| compound | symmetry | method | result |
|---|---|---|---|
| K2Cd2O3 | P21/c | DFT (r2SCAN) | D_calc 4.58 g cm⁻³; formation energy with respect to competing phases 0 meV atom⁻¹; cohesive energy 3.05 eV atom⁻¹ |
| rhombohedral LaCsTe2 | No. 166 | hybrid DFT (HSE06) | calculated smallest valence-to-conduction band separation at the same k-point 2.73 eV |